First-principles data

LDA (SIESTA, unrelaxed, minimal basis) run on 5-fold supercell of the (10-11) grain boundary in ruthenium containing a monovacancy at the compressed site finished: GB resistance-area product (RA) = 0.3118 fΩ m²